| crystal | system | method | result |
|---|---|---|---|
| [Cu(C5H7NO4)(H2O)]− in water | distorted T-shaped, singlet, ligand bound by 1 amine N and 1 carboxyl O; ligand, in any protonation state: L-glutamate | B3LYP-D4/C-PCM with no outer waters | Cu-N(amino) bond length 1.972 angstrom; Cu–O(carboxyl) bond length 2.270 angstrom; copper–water bond length 1.976 angstrom |
| aqueous [Cu(C2H7NO)(H2O)2]⁺ | T-shaped, singlet, ligand bound by 1 amine N, protonated at alcohol O; ligand, in any protonation state: ethanolamine | B3LYP-D4/C-PCM with no outer waters | Cu-N(amino) bond length 1.953 angstrom; shortest bond distance between copper and an aqua ligand 1.963 angstrom; length of the longest copper–water bond 2.408 angstrom |
| [Cu(NH2OH)(OH)(H2O)3]⁺(aq) | square pyramidal, doublet, ligand bound by 1 amine N, protonated at O on N; ligand, in any protonation state: hydroxylamine | B3LYP-D4/C-PCM with no outer waters | Cu-N(amino) bond length 2.049 angstrom; Cu–OH distance 1.921 angstrom; shortest bond distance between copper and an aqua ligand 2.048 angstrom; length of the longest copper–water bond 2.311 angstrom |